compound & system & method & remark & result \\
\hline
Si(110) surface covered with adsorbed chlorine & reaction SiH4(g) + Cl* → SiH3* + HCl(g) (exchange with a surface group; the two bonds swap partners) at a surface Si atom, 1.25 nm² cell & rev-vdW-DF2//r²SCAN+rVV10 & not checked against measurements; includes the strain of a crowded layer & E$_a$ from the adsorbed state 3.38 eV; E$_{TS}$ relative to separated reactants 3.22 eV; energy barrier of the reverse surface reaction, from adsorbed products 2.81 eV; overall energy barrier including desorption (largest rise from any state to a later one) 3.38 eV \\
amorphous SiO2 with 4.1 Si-CH3 per nm² & etch step (*O)3Si(CH3) + HF(g) → (*O)3SiF + CH4(g) (HF replacing CH3), at a site where one Si atom starts bonded to O at 1.62, O at 1.64, O at 1.67, C at 1.85 Å, 1.45 nm² cell & ωB97M-V//r²SCAN+rVV10 with a CCSD(T) cluster correction & r2SCAN+rVV10 missed its lab check on barriers; may include the release of crowding strain; one patch of a glass that a learned potential made; one site of one small amorphous model & E$_a$ from the adsorbed state 2.06 eV; transition state energy with respect to the separated reactants 1.67 eV; transition-state energy relative to the adsorbed products 3.56 eV \\